DFT results

## Ba3Y2WO9 [P-3m1], (10-11) surface, ending in BaO over Y, from the bulk band edges
r²SCAN results
CBM depth below vacuum: 2.10 eV